The 96 O atoms in underdense amorphous InGaZnO$_{4}$ of density 5.24 g/cm³ (defect-free, quenched sample 1) was studied in r2SCAN (remark: not checked against measurements; a learned potential made the glass), where its standard deviation over atoms of the initial-state O 1s shift equals 0.33 eV, its lowest initial-state O 1s binding-energy shift (relative to their mean) equals -0.74 eV and its highest initial-state O 1s binding-energy shift (relative to their mean) equals 0.74 eV.